Computed values

| compound | symmetry | system | method | result |
|---|---|---|---|---|
| AlPdTi | P6₃/mmc, #194 | ε_biax = -1% in the (0001) plane | OFR2 | density of states within about 0.2 eV of the Fermi level 0.750 states/eV per atom; energy relative to the unstrained cell 2.503 meV/atom; mean in-plane stress, positive in tension -2.687 GPa |
| hcp Cu | P6₃/mmc, #194 | - | BEEF-vdW | density of states within about 0.2 eV of the Fermi level 0.326 states/eV per atom; mean Fermi velocity 10.23 10⁵ m/s |
| CoV₂C | R3m, #160 | - | DFT-r2SCAN | density of states within about 0.2 eV of the Fermi level 0.743 states/eV per atom; mean Fermi velocity 1.950 10⁵ m/s; spin polarisation near the Fermi level -16.69 %; largest spin moment on one atom 1.558 μB |
| Ir₃Mn | Pm3̄m, #221 | - | DFT-PBEsol | density of states within about 0.2 eV of the Fermi level 0.902 states/eV per atom; mean Fermi velocity 4.383 10⁵ m/s; spin polarisation near the Fermi level 45.28 %; largest spin moment on one atom 2.284 μB |
| SnGeSi | P3̄m1, #164 | (0001) plane strained biaxially by +4.5%, remaining dimensions unchanged | HSEsol | density of states within about 0.2 eV of the Fermi level 0.035 states/eV per atom |
| Mg6AlGa | P4/mmm | - | DFT-r2SCAN | density of states within about 0.2 eV of the Fermi level 0.394 states/eV per atom |
| CuNiIn₂ | P4/mmm, #123 | using the Mg₂NiCu cell parameters | DFT-r2SCAN | density of states within about 0.2 eV of the Fermi level 0.222 states/eV per atom; mean Fermi velocity 10.83 10⁵ m/s; Drude plasma energy (mean over directions) 7.044 eV; Drude plasma energy (in the basal plane) 7.194 eV; Drude plasma energy (along c) 6.733 eV; resistivity times mean free path, ρλ (mean over directions) 11.17 10⁻¹⁶ Ω m² |
| Hf₃S₅Te | P3m1, #156 | - | DFT (LDA) | density of states within about 0.2 eV of the Fermi level 0.199 states/eV per atom |
| Cu₄Si | I4̄2m, #121 | - | DFT-r2SCAN | density of states within about 0.2 eV of the Fermi level 0.153 states/eV per atom; Drude plasma energy (mean over directions) 4.005 eV; Drude plasma energy (in the basal plane) 3.885 eV; Drude plasma energy (along c) 4.235 eV; resistivity times mean free path, ρλ (mean over directions) 23.42 10⁻¹⁶ Ω m²; resistivity times mean free path, ρλ (in the basal plane) 24.59 10⁻¹⁶ Ω m² |
| Al₃CoY₃Si₂ | P6̄2m, #189 | - | SG4 | density of states within about 0.2 eV of the Fermi level 0.280 states/eV per atom; shear modulus (Hill average) 79.30 GPa; Young's modulus (Hill average) 189.3 GPa; elastic constant C11 184.2 GPa; elastic constant C12 48.20 GPa; elastic constant C13 67.97 GPa |
| PbTi₂ | Cmcm, #63 | - | r2SCAN+SOC | density of states within about 0.2 eV of the Fermi level 1.158 states/eV per atom |
| Ga₃SbN₃As | P3m1, #156 | using the Ga₃AlN₃As cell parameters | DFT-PBEsol | density of states within about 0.2 eV of the Fermi level 0.230 states/eV per atom |